Within r2SCAN+rVV10, Y4IrSe2 in Cmcm is found to have a computed band gap including spin-orbit coupling of 0.00 eV.

Within r2SCAN+rVV10, Ni5PdTe12 in C2/m is found to have a computed band gap including spin-orbit coupling of 0.00 eV.

CaAgSn in P-6m2 was studied in r²SCAN, where its computed band gap including spin-orbit coupling equals 0.00 eV.

Ca2Au3ZnSn4 in P-4m2 was studied in r²SCAN, where its computed band gap including spin-orbit coupling equals 0.00 eV.

Sc2PtAl3 in R-3m was studied in r²SCAN, where its computed band gap including spin-orbit coupling equals 0.00 eV.

Within HSE06, AgTa3S6 in P63/mcm is found to have a computed band gap including spin-orbit coupling of 0.00 eV.

Within r²SCAN, Ag3Au6Zn in P21/m is found to have a computed band gap including spin-orbit coupling of 0.00 eV.

AgPdSnSe4 in Imma was studied in HSE06, where its computed band gap including spin-orbit coupling equals 0.00 eV.

Mn3Rh4Sb in I4/mmm was studied in r²SCAN, where its computed band gap including spin-orbit coupling equals 0.00 eV.

Zr4CuSnC2 in P-6m2 was studied in r²SCAN, where its computed band gap including spin-orbit coupling equals 0.00 eV.

NpRh2Ge2 in I4/mmm was studied in r²SCAN, where its computed band gap including spin-orbit coupling equals 0.00 eV.

Within r²SCAN, Hf2PdZn16 in R3m is found to have a computed band gap including spin-orbit coupling of 0.00 eV.

Sn7Te10 in R-3m was studied in HSE06, where its computed band gap including spin-orbit coupling equals 0.00 eV.

Within r²SCAN, Li6Ir2Ge in R-3m is found to have a computed band gap including spin-orbit coupling of 0.00 eV.

Within HSE06, BaTa2Nb2O6 in P4/mmm is found to have a computed band gap including spin-orbit coupling of 0.00 eV.

Within r²SCAN, CrPd5Au6 in Immm is found to have a computed band gap including spin-orbit coupling of 0.00 eV.

Within r²SCAN, Ba8SrCa3W4O24 in P-1 is found to have a computed band gap including spin-orbit coupling of 3.32 eV.

Within HSE06, Au3In2Sb in Cmcm is found to have a computed band gap including spin-orbit coupling of 0.00 eV.

Within r²SCAN, PrPt in Cmcm (remark: 4f levels left out) is found to have a computed band gap including spin-orbit coupling of 0.00 eV.

Within r2SCAN+rVV10, Fr3Cu2Cl6 in I4/mmm is found to have a computed band gap including spin-orbit coupling of 0.00 eV.

Within r²SCAN, GdOs2Si2 in I4/mmm is found to have a computed band gap including spin-orbit coupling of 0.00 eV.

Within HSE06, Pd2AuTe3 in P-3m1 is found to have a computed band gap including spin-orbit coupling of 0.00 eV.

Pt6Cu5Sn in Cmmm was studied in r²SCAN, where its computed band gap including spin-orbit coupling equals 0.00 eV.

Within r2SCAN+rVV10, Ba2Cu2SbAs in P-6m2 is found to have a computed band gap including spin-orbit coupling of 0.00 eV.